Computed values

orthorhombic Zn9Cd (Amm2, No. 38), under an applied pressure of 5 GPa by r²SCAN => D(E) averaged from about 0.2 eV below to about 0.2 eV above EF 0.183 states/eV per atom
tetragonal NiAs2O4 (P4_2/mbc, No. 135) by LDA => net magnetic moment μ 0.29 μ_B/atom
Pb2BiTaO6 (R-3), -1% uniaxial strain along [11-20] by PBE => strain averaged over the two transverse directions 0.376 %
wurtzite CdS (P63mc) by PBE => bulk modulus K 53 GPa; vs lab value: bulk modulus = 59 GPa (hexagonal, polycrystal, 293 K)
tetragonal Ti2PbCaO6 (I4mm, No. 107) by PBE => mass per unit volume 5.434 g/cc, ⟨dNN⟩ 1.979 angstrom, cell parameter a 5.382 angstrom, c 9.262 angstrom, ⟨dNN⟩ (Ca site, 4-fold coordination) 2.362 angstrom
rhombohedral SnAlAu5Ag (R3m, No. 160) by r²SCAN => D(E) averaged from about 0.2 eV below to about 0.2 eV above EF 0.265 states/eV per atom
rhombohedral SnGe2Si2 (R3m, No. 160), under an applied pressure of 2 GPa by r2SCANh => theoretical lowest direct band-gap energy E_dir 0.617 eV
rhombohedral SnSi4C5 (R3m, No. 160), ε_biax = +2.4% in the (10-10) plane by LDA => c 39.93 angstrom, mass per unit volume 4.138 g/cc, ⟨dNN⟩ 1.923 angstrom, minimum distance from C to its nearest neighbors 1.867 angstrom, longest C–neighbour distance in the first coordination sphere 2.065 angstrom, strain along the (10-10) plane normal -0.888 %